* orthorhombic HfO$_2$ (space group Pca2$_1$, No. 29), complex of titanium at the hafnium position and carbon at the oxygen position, charge -2, at a 4-fold site of O, C1 symmetry: PBEsol at r2SCAN's lattice C-Ti bond distance at the defect site 1.872 Å